Computed values

crystal & symmetry & system & theory & calculated bandgap energy [eV] \\
\hline
Cr2SbTe6 & P-31m & - & SCAN+rVV10 & 0.00 \\
In4SnSe8 & R3m, #160 & +3% [1-100] uniaxial strain & HSE06 & 0.34 \\